First-principles data

PBEsol on HSE06 geometries run on β-Si3N4 (P63/m), Mn on Si's site, charge 0, spin 3/2, about Cs symmetry, nucleus: N with 2 Si at 1.72 Å and 1 Mn at 1.83 Å, 1.83 Å from the atom with the most spin finished: isotropic ¹⁴N hfcc = -2.79 MHz, ¹⁴N anisotropic hyperfine constant b (A∥ = a + 2b) = 1.90 MHz, e²Qq/h (¹⁴N) = -2.24 MHz, spin density integrated over the atom's Voronoi cell = 0.072 electrons
harmonic transition-state theory on RPBE//rev-vdW-DF2 run on the reaction BN(C(CH3)(NCH3))(CH3)* → Me-amd* + B* on Ni(111), Me-amd: N,N'-dimethylacetamidinate finished: base-10 logarithm of the forward reaction rate constant in s⁻¹ at 200 °C = -8.8, base-10 logarithm of the forward reaction rate constant in s⁻¹ at 300 °C = -5.0, base-10 logarithm of the forward reaction rate constant in s⁻¹ at 400 °C = -2.4, log10 of the reverse reaction rate per site in s⁻¹ at unit coverages and 300 °C = 9.7
PBEsol run on polar orthorhombic (Pca21) ZrO2 with Ca on 6.25% of the cation sites and compensating vacancies on 3.12% of the O sites, stress-free, one quasi-random Zr30Ca2O62 cell (remark: the polar phase is strongly distorted) finished: εr^S (static, mean) = 32.8, long-axis (a) static dielectric constant, strain-clamped = 24.5, b-axis static k value at fixed strain = 31.9, static dielectric constant parallel to the polarization axis c at constant strain = 42.1
RPBE ΔSCF on r²SCAN+rVV10 geometries run on clean Mo(110), O atom (bonded to C, and to 2 Mo of the surface) of intact adsorbed MeCHO, adsorbate coverage of 0.89 per nm² (remark: not checked against measurements) finished: core-level O 1s binding-energy shift (relative to O bonded to C in gaseous MeCHO, after adding the adsorbate-free surface's work function) = -2.73 eV
HSE06 run on α-alumina, C–C defect pair (C_Al–C_Al), ground-state configuration in each charge state (remark: the supercell may bias an open shell's anisotropy; not checked against measurements) finished: change in formation energy per unit tensile biaxial strain in the (001) plane for charge state +4 with the Fermi level at the valence band maximum = 336 meV/%, lowest slope of formation energy vs. tensile strain among defect orientations, uniaxial stress along [100], charge +4, Fermi level at the valence band maximum = 91 meV/%, max. dE_f/dε over orientations (uniaxial stress ∥ [100], tensile ε > 0, q = +4, EF = E_VBM) = 138 meV/%
rev-vdW-DF2 run on vacancy–substitutional complex V_S–Zr_Mo in a freestanding 2H-MoS2 sheet (remark: such values missed their lab check) finished: (+1/0) level relative to the valence band maximum = -0.23 eV, (+1/0) level's depth below the conduction band minimum = 1.96 eV, ε(+1/0) vs. vacuum = -6.39 eV, (0/−1) level relative to the valence band maximum = 0.66 eV, (0/−1) level's depth below the conduction band minimum = 1.07 eV, ε(0/-1) vs. vacuum = -5.50 eV
r²SCAN-D4/SMD//B3LYP-D4 with 12 explicit outer waters run on aqueous half-reaction [MoOF3(OH)(H2O)] + e⁻ ⇌ [MoOF3(OH)(H2O)]⁻ (remark: the method's mean absolute error on like measurements is 0.30 V; a species often fell apart among outer waters) finished: E°_red (vs. SHE) = 0.34 V
DD-PBE0 run on substitutional fluorine impurity (F_O) in low-density (5.24 g cm⁻³) amorphous InGaZnO4, in place of an O atom that was bonded to Ga at 1.81 and 1.85 Å and Zn at 2.01 Å, Fermi level at the bottom of the conduction band, with 1/2 F2 and 1/2 O2 as references (remark: a learned potential made the glass; not checked against measurements; one site in one model; may include the glass's own relaxation; the ion has left its site, so it's more like an interstitial near a neutral vacancy) finished: formation energy at charge -1 = 0.41 eV
scalar-relativistic r²SCAN run on isolated neutral Ne–V diatomic system, lowest state found, referenced to the free atoms (remark: not checked against measurements) finished: V(r = 0.4 Å) = 1001.8 eV, V(r = 0.45 Å) = 713.4 eV, V(r = 0.5 Å) = 512.0 eV, V(r = 0.6 Å) = 278.7 eV
harmonic transition-state theory on rev-vdW-DF2 run on dissociation of adsorbed cyclo[C(C(C)(CH2))CHCHCCHCH] into cyclo[C(C(C)(CH))CHCHCCHCH]* and H* on Ru(10-11) (remark: this method missed its lab check on barriers) finished: base-10 logarithm of the forward reaction rate constant in s⁻¹ at 200 °C = 6.1, base-10 logarithm of the forward reaction rate constant in s⁻¹ at 300 °C = 7.4, base-10 logarithm of the forward reaction rate constant in s⁻¹ at 400 °C = 8.3, log10 of the reverse reaction rate per site in s⁻¹ at unit coverages and 300 °C = 5.9
r²SCAN+rVV10 run on amorphous WO3 with an OH density of 4.1 nm⁻², as a model of native W oxide, tetrakis(dimethylamido)hafnium adsorbed on a full inhibitor layer of acetic acid (bound by AcOH + OH* → C2H3O2* + H2O; 3.4 per nm²), 1.46 nm² of surface per supercell (remark: not checked against measurements; may be too low, as electrons probably enter the slab's coarsely sampled conduction band; one patch of a glass that a learned potential made) finished: molecular E_ads, negative for exothermic adsorption = -1.69 eV
r²SCAN+rVV10 run on ZnEt2 adsorbed on bare Pt(111), coverage 0.94 per nm², reacted: split into ZnC2H5 (on Pt) and C2H5 (on Pt), 1 Zn-C bond opened (remark: this method missed its lab check) finished: reactive adsorption energy E_ads vs. gas-phase adsorbate (more negative = stronger binding) = -3.33 eV
r²SCAN+rVV10 run on Zn/Zr co-doped rocksalt GaN with 16.7% Zn and 16.7% Zr on the cation sites, zero stress, one Ga32Zn8Zr8N48 special quasirandom structure (SQS) finished: ECN of N = 5.8, mean bond length around N = 2.145 angstrom
harmonic transition-state theory on r²SCAN+rVV10//rev-vdW-DF2 run on conversion of adsorbed Ta(CH3)3Cl2 and adsorbed AlH2 into adsorbed Ta(CH3)3Cl and adsorbed AlH2Cl on Al-terminated Al3Ta(110) (remark: the same calculation in rev-vdW-DF2 missed its lab check on barriers; an adsorbed state has a lower form, perhaps behind a barrier; the path may rise further; only an estimate, as no saddle converged) finished: log10 of the forward rate constant in s⁻¹ at 200 °C, per site at unit coverages = 9.1, log10 of the forward rate constant in s⁻¹ at 300 °C, per site at unit coverages = 9.4, log10 of the forward rate constant in s⁻¹ at 400 °C, per site at unit coverages = 9.6
PW6B95-D3(BJ)//ωB97X-D3(BJ) run on gas-phase reaction Si(CH3)3(NHSi(CH3)3) + Si(O)(OSiH3)2 → Si(CH3)3(NHSi(OSiH3)2(OSi(CH3)3)), second reactant: a molecular model of a silanone, which is an Si=O; surface modeled: silica (remark: not checked against measurements) finished: molar reaction enthalpy ΔrH at T = 298 K = -337.6 kJ/mol
r²SCAN + transition-state theory with r²SCAN vibrations run on Al3Sc (Pm-3m), stoichiometric crystal (remark: this method missed its lab check on diffusion in compounds; a lower path may exist) finished: Arrhenius activation energy of the Al net-transport diffusion coefficient (not the tracer one) at 300 °C = 2.32 eV, log₁₀(D / cm² s⁻¹) for net Al transport at 100 °C (non-tracer) = -32.7, log₁₀(D / cm² s⁻¹) for net Al transport at 300 °C (non-tracer) = -21.8, log₁₀(D / cm² s⁻¹) for net Al transport at 400 °C (non-tracer) = -18.8, pre-exponential factor of the net-transport (not tracer) diffusion coefficient of Al = 0.03 cm²/s, activation volume for net-transport (non-tracer) diffusion of Al = 1.08 atomic volumes
PBE0-D3(BJ)//ωB97X-D3(BJ) run on the gas-phase dissociative electron attachment e⁻ + NiCpH → NiCp + H⁻ (remark: not checked against measurements) finished: thermochemical onset at 0 K = 2.22 eV
r²SCAN run on single Cl atom inserted into amorphous Ta36Si14N50, in one cell, at the highest saddle of the easiest endless path, with nearby atoms Ta 2.25, N 2.30, Ta 2.31, Ta 2.45, N 2.53, Ta 2.79 Å away (remark: a learned potential made the glass) finished: Bader atomic charge q(Cl) = -0.69 e, estimated chlorine partial volume v_Cl = 25.9 Å³, max. host atom displacement (N moves most) = 1.17 angstrom
CCSD(T)//PBE0-D3(BJ) run on gas-phase reaction TeMe(NHtBu) → TeMe + NHtBu (remark: not checked against measurements; spin-orbit coupling is treated only roughly) finished: bond dissociation enthalpy at 298 K = 204.4 kJ/mol
HSE06 run on h-boron nitride (P63/mmc, No. 194), B-site Y (Y_B) finished: ZPL energy for electron capture by the +1 charge state = 4.87 eV, Franck-Condon shift dFC for capture of an electron by a center of charge +1 = 0.71 eV, avg. phonon energy (e⁻ capture at q = +1) = 111 meV, lower-bound estimate of the Huang–Rhys parameter S for electron trapping in charge state +1 = 6.4, classical CC-diagram barrier to nonradiative electron trapping by a defect of charge +1 = 6.12 eV, PL peak position for radiative electron capture by the +1 charge state = 4.16 eV
r²SCAN run on amorphous In-Ga oxide (In:Ga = 2:1), In atom (bonded to 7 O; 3.79 Å from the defect) at an O vacancy holding two H (charge 0; as two H on metals; the missing O was bonded to 4 In; nearest metals In at 2.1 Å, In at 2.2 Å, In at 2.6 Å, In at 2.6 Å and In at 3.5 Å) (remark: such values missed their lab check, which had only other elements; a learned potential made the glass) finished: ¹¹⁵In NMR quadrupolar coupling parameter C_Q = 235 MHz, electric field gradient asymmetry parameter = 0.63
ωB97M-V//ωB97X-D3(BJ) run on gas-phase dissociative ionization e⁻ + Ti(C5Me5) → Ti⁺ + C5Me5 + 2 e⁻ (remark: not checked against measurements; a ground state's spin is unsure) finished: thermochemical onset at 0 K = 9.74 eV
r²SCAN+rVV10 run on 1T-hafnium disulfide, P interstitial (P_i) finished: nearest-neighbour P–S distance, charge state -1 = 2.09 angstrom
transition-state theory on rev-vdW-DF2//r²SCAN+rVV10 (no better than guessing on published processes) run on bare W(110) versus amorphous Si3N4 with 4.3 NH2 and 4.3 NH per nm², initial uptake of HfCl4 after the inhibitor p-toluidine (100 Pa; a layer with a one-molecule gap in each cell wherever it stays), precursor pressure at the surface 10 Pa (remark: this method missed its lab check on sticking probabilities; first steps on ideal surfaces, not a film's selectivity; one patch of a glass that a learned potential made; the slab has a lower form; this approach missed its lab check on selectivity; uptake on Si3N4 may be too high; uptake on W(110) may be too high) finished: log10[uptake rate on W(110) / uptake rate on Si3N4] at 150 °C = 0.0, log10[uptake rate on W(110) / uptake rate on Si3N4] at 250 °C = 0.0, log10[uptake rate on W(110) / uptake rate on Si3N4] at 350 °C = 0.0
HSE06 on r²SCAN geometries run on R3m InGaZnO4 with 25% of the Ga atoms replaced by Zr (3.1×10²¹ cm⁻³), crystalline, separate Ga and Zn layers, periodic dopants (q = 0), undoped r2SCAN cell, w/o SOC (remark: not checked against measurements) finished: electron–dopant scattering potential (rms matrix element × cell volume) for states 1.12 Å⁻¹ apart and 2.69 eV from the band edge = 70 eV Å³
r²SCAN run on oxygen vacancy (V_O) in amorphous gallium zinc oxide with Ga:Zn = 5:1 (remark: a learned potential made the glass; not checked against measurements; the RPA puts such levels lower in energy) finished: site-to-site variation (standard deviation) of the +2/0 defect level = 0.29 eV, standard deviation over sites of the transition level ε(+2/0), including any exothermic hop at each charge = 0.30 eV, site-to-site standard deviation of the ε(+2/0) charge-transition level, both charge states at the same site = 0.29 eV
HSE06 on r²SCAN geometries run on a-In–Ga–Zn–O with cation ratio In:Ga:Zn = 3:1:2, O atom (bonded to 3 In; 3.44 Å from the defect) at an O vacancy holding two H (charge +2; as one H on metal and a hydroxyl; the missing O was bonded to 2 In and 1 Ga; nearest metals In at 2.1 Å, In at 2.4 Å, Ga at 2.4 Å, Ga at 3.2 Å and Zn at 3.5 Å) (remark: such values missed their lab check; a learned potential made the glass) finished: ¹⁷O quadrupolar coupling constant C_Q = 5.13 MHz
PBEsol (partly with r²SCAN force constants) + T-matrix and Boltzmann transport run on 3C-silicon carbide (F-43m, No. 216), Si-site Be (Be_Si), defect charge -2, concentration 1e20 cm⁻³, carrier-phonon scattering not included (remark: the same calculation in r2SCAN missed its lab check on dopants that give free carriers; the defect's scattering is probably a little low; the change in the bonds probably reaches beyond the atoms calculated) finished: lattice thermal conductivity κL at 300 K for a boundary mean free path of 20 nm = 33.1 W/(m·K), lattice thermal conductivity κL at 300 K for a boundary mean free path of 100 nm = 87.9 W/(m·K), lattice thermal conductivity κL at 300 K for a boundary mean free path of 1000 nm = 199 W/(m·K)
ωB97X-D3(BJ) run on gaseous SeMe(iPr), name: isopropyl(methyl)selenium finished: minimum Se–C distance between central atom and ligand = 1.934 angstrom, center-to-ligand d_max(Se–C) = 1.954 angstrom, C-Se-C bond angle = 98 deg
transition-state theory on ωB97M-V//PBE0-D3(BJ) run on gas-phase reaction TiCp2Me2 + H2O → TiCpMe2(OH) + CpH (remark: not checked against measurements; the barrier from the reactants' complex may be much higher) finished: log10 of the pseudo-first-order rate constant in s⁻¹ at 100 Pa of co-reactant and 200 °C = -8.0, log10 of the pseudo-first-order rate constant in s⁻¹ at 100 Pa of co-reactant and 300 °C = -6.1, log10 of the pseudo-first-order rate constant in s⁻¹ at 100 Pa of co-reactant and 400 °C = -4.7
DD-PBE0 on r²SCAN geometries run on an extra Ru atom in organosilicate glass (SiCOH) with one methyl group to three Si, charge +1, Fermi level at mid-gap, mean over cells' lowest sites (remark: not checked against measurements; the glass is a bond-switching model) finished: dissolution energy with respect to a free Ru atom = -1.63 eV
r²SCAN run on interstitial H in amorphous In-Ga-Zn-O with an In:Ga:Zn atomic ratio of 1:4:1, 174-atom supercell, sample 8, EF at the CBM, referenced to ½H2 (remark: a learned potential made the glass; not checked against measurements) finished: formation energy at the most stable site in charge state +1 = -0.92 eV, formation energy at the most stable site in charge state -1 (hydride only at charge -1) = 0.50 eV